crystal	space group	system	functional	remark	result	expt.
CaScAl	No. 139	-	r2SCAN meta-GGA	the magnetic order is undecided	largest atomic moment 0.31 μB; magnetisation 0.00 T; size of the spin polarisation at Fermi level 0.00 %; lead of parallel spins over the best other order 0.0 meV per magnetic atom	-
Co₇Ge	No. 12	-	r2SCAN meta-GGA	-	net moment 1.60 μB/atom	-
NiCu₆Zn₈	No. 164	-	r2SCAN meta-GGA	-	net moment 0.00 μB/atom	-
ErZnSi	No. 194	-	r2SCAN meta-GGA	-	bulk modulus 97 GPa	-
Ra2PbO4	I4/mmm	-	HSE06 hybrid DFT	-	net moment 0.00 μB/atom	-
Pr3Si2	R-3	-	DFT (PBEsol)	-	energy of formation -0.58 eV/atom	-
PbO₂	No. 2	-	r2SCAN meta-GGA	-	bulk modulus 63 GPa	PbO2 (P42/mnm): bulk modulus 170 GPa
RhIrP	P4/nmm	-	r2SCAN meta-GGA	-	bulk modulus 272 GPa	-
Cs3NaW2S8	P-3m1	-	HSE06+D3	-	computed band gap 2.90 eV	-
Pd₃₃Se₄	No. 123	-	r2SCAN+rVV10	-	volume 15.3 Å³/atom	-
Li₁₃Ag₃Co₁₆C₆₄O₆₄	No. 160	-	r2SCAN meta-GGA	-	density 1.89 g/cm³; energy above competing phases 354 meV/atom; cohesive energy 5.62 eV/atom	-
BiAuO₂	No. 71	-	r2SCAN meta-GGA	-	net moment 0.00 μB/atom	-
La₁₂W₄O₂₅Cl₁₀	No. 1	-	r2SCAN+rVV10	-	volume 16.1 Å³/atom	-
(101) Zr₄C₂O surface	No. 12	-	r2SCAN meta-GGA	-	work function 2.88 eV	-
RhTi₄Se₈	No. 164	-	r2SCAN meta-GGA	-	density 5.76 g/cm³; energy above competing phases 10 meV/atom; cohesive energy 4.61 eV/atom; states at Fermi level 0.48 per eV per atom	-
ordered Cd₀.₅Zn₀.₅GeP₂	No. 82	-	G0W0 with spin-orbit coupling	-	computed band gap 1.86 eV	-
CeCuSi	No. 194	-	r2SCAN meta-GGA	-	computed band gap 0.00 eV	-
NiPd2Si3	Pnma	neutral Ni vacancy, Ni-rich	r2SCAN meta-GGA	-	defect formation energy 1.80 eV	-
Mg₂VO₃	No. 71	-	r2SCAN meta-GGA	-	largest atomic moment 2.13 μB; magnetisation 0.00 T; lead of parallel spins over the best other order -223 meV per magnetic atom	-
Cu₂HgSnTe₂Se₂	No. 5	-	HSE06 hybrid DFT	-	computed least direct gap 0.37 eV; computed band gap with spin-orbit coupling 0.24 eV	-
AlGeAsO₆	No. 102	-	r2SCAN+rVV10	-	mean electron mass 0.36 m_e	-
ordered Sr₀.₅Ca₀.₅HfO₃	No. 26	-	r2SCAN+rVV10	-	net moment 0.00 μB/atom	-
Na₃Sr₂LuW₄Re₂O₂₄	No. 82	-	HSE06 hybrid DFT	-	net moment 0.00 μB/atom	-
PbO	P4/nmm	-	r2SCAN meta-GGA	-	energy of formation -1.24 eV/atom	formation enthalpy -218.9 kJ/mol (red, 298 K)
BaSi(BO3)2	R-3c	-	r2SCAN meta-GGA	-	net moment 0.00 μB/atom	-
(112̄0) TbPt₃H surface	No. 160	-	r2SCAN meta-GGA	-	adsorption energy of whole CH4 in r2SCAN -0.30 eV	-
Pt₃In₅	No. 166	-	r2SCAN meta-GGA	-	volume 20.8 Å³/atom	-
(112̄0) Ca₂MgMoO₆ surface	No. 146	-	r2SCAN meta-GGA	-	surface energy 1.23 J/m2	-
anti-Ruddlesden–Popper Ca4As2O	I4/mmm	(110) surface	r2SCAN meta-GGA	-	surface energy 0.81 J/m2	-
Mg₁₃ZnGe₁₄Sb₂₇P	No. 1	-	HSEsol	-	computed band gap 0.99 eV	-
PbSn₃Nb₄O₁₂F₄	No. 2	-	r2SCAN+rVV10	-	computed band gap 2.15 eV	-
NbVCo₂Si₂	No. 115	-	r2SCAN meta-GGA	-	net moment 0.00 μB/atom	-